## monoclinic hafnium oxide, Ca_Hf–W_Hf, charge +1, spin 1/2, about C1 symmetry, nucleus: Hf with 7 O at 2.04 to 2.20 Å, 2.09 Å from the atom with the most spin
r2SCAN on HSE06 geometries results
remark: this charge is never the stable one
local spin population from Voronoi analysis: -0.018 electrons

## HZO (HfZrO4) in Pc, W_Hf–H_i, polar orthorhombic phase, Hf and Zr in alternate (001) planes, charge -1, spin 1, about C1 symmetry, nucleus: Zr with 7 O at 2.04 to 2.26 Å, 3.41 Å from the atom with the most spin
PBEsol on HSE06 geometries results
local spin population from Voronoi analysis: 0.012 electrons

## 3C-silicon carbide in F-43m, Si_i defect, 3C polytype, charge +3, spin 1/2, about C3v symmetry, nucleus: C with 5 Si at 1.82 to 2.02 Å, 1.82 Å from the atom with the most spin
r2SCAN on HSE06 geometries results
remark: the cell is far too small for this state
local spin population from Voronoi analysis: 0.011 electrons

## diamond cubic silicon, Pt_Si–Li_i, charge 0, spin 1/2, about C1 symmetry, nucleus: Si with 4 Si at 2.35 to 2.36 Å, 3.86 Å from the atom with the most spin, mean of 2 alike
r2SCAN on HSE06 geometries results
remark: the ground state is unsure
local spin population from Voronoi analysis: 0.032 electrons

## α-alumina in R-3c, Ag_i defect, charge +2, spin 1/2, about Ci symmetry, nucleus: Ag with 6 O at 2.07 to 2.18 Å and 2 Al at 2.30 Å, part of the defect and with the most spin
PBEsol on HSE06 geometries results
local spin population from Voronoi analysis: 0.408 electrons

## cubic Y2O3 in Ia-3, Fe on Y's site, charge +1, spin 2, on the Y site with 6 O at a mean 2.28 Å, about Ci symmetry, nucleus: Y with 6 O at 2.23 to 2.43 Å, 3.47 Å from the atom with the most spin, mean of 2 alike
r2SCAN on HSE06 geometries results
local spin population from Voronoi analysis: 0.002 electrons

## disilicon dinitride oxide (Si2N2O) in Cmc21, Al_Si–F_O, charge -1, spin 1/2, about C1 symmetry, nucleus: Si with 3 N at 1.75 to 1.78 Å and 1 F at 1.93 Å, with the most spin
HSE06 results
remark: this charge is never the stable one
local spin population from Voronoi analysis: 0.439 electrons
Ns↑ − Ns↓ in the atom's PAW sphere: 0.073 electrons
net p-electron spin within the atom's projector augmented-wave sphere: 0.113 electrons
d-orbital spin population in the atom's PAW sphere: 0.018 electrons

## zircon-type hafnium silicate, La_Hf–Va_O, charge 0, spin 1/2, about Cs symmetry, nucleus: Si with 3 O at 1.61 to 1.62 Å, with the most spin
DD-PBE0 on HSE06 geometries results
remark: this charge is never the stable one
local spin population from Voronoi analysis: 0.554 electrons

## A-lanthanum oxide, Co_La defect, charge 0, spin 2, about Cs symmetry, nucleus: Co with 4 O at 1.83 to 1.95 Å, part of the defect and with the most spin
DD-PBE0 on HSE06 geometries results
local spin population from Voronoi analysis: 3.091 electrons

## wurtzite gallium nitride, Sc_Ga–N_i, charge +2, spin 1/2, about Cs symmetry, nucleus: Ga with 4 N at 1.91 to 2.01 Å, 4.54 Å from the atom with the most spin, mean of 2 alike
r2SCAN on HSE06 geometries results
local spin population from Voronoi analysis: 0.002 electrons